First-principles data

Ni4GeSi3 (Pmn21), (100) surface, 8.3 Å film by LDA (remark: doubtful: it includes the strain energy of another functional's geometry) -> surface energy per unit area 2.13 J/m^2
(100) Al2As5Ga3 surface (I-4m2), 8.0 Å thick layer by PET-MAD-S 1.6 (machine-learned potential) -> surface energy per unit area 0.74 J/m^2